First-principles data

Sr4CaSnS6 [C2/m]; r2SCAN; average of the 6 shortest interatomic distances from the Ca site 2.922 angstrom
calcium tantalum oxide Ca2Ta3O8 [C2/m]; r2SCAN; average of the 6 shortest interatomic distances from the Ca site 2.369 angstrom